First-principles data

silanol-terminated alpha-cristobalite SiO$_{2}$ (101) surface, 4.9 OH nm⁻², all single silanols, etch step (*O)3Si(CH3) + O(g) → (*O)3Si(CH2•) + OH(g) (O• taking H), surface unit cell of 1.63 nm² by r2SCAN+rVV10 (remark: this method missed its lab check on barriers; semilocal DFT tends to lower or remove radicals' barriers) → E(TS) − E(adsorbed state) 0.09 eV, energy of the transition state relative to the isolated reactants -0.18 eV, activation energy of the reverse reaction, measured from the adsorbed products 0.51 eV, max_(i<j) (E$_{j}$ − E$_{i}$) along the reaction path, including desorption 0.53 eV
hydrogen-passivated (2×1) reconstruction of the silicon (001) surface, outside the reaction site, reaction Si2H6(g) → Si2H5* + H* (dissociative adsorption) at the two atoms of one dimer (bare Si and bare Si), surface cell area 2.36 nm² by HSE06-D3(BJ)//r2SCAN+rVV10 with a ωB97M-V cluster correction (remark: r2SCAN+rVV10 missed its lab check on barriers) → barrier height referenced to the adsorbed state 0.27 eV, apparent activation energy (TS relative to the separated reactants) -0.30 eV, energy barrier of the reverse step 2.32 eV, maximum uphill energy along the reaction pathway, from any state to any later one 0.27 eV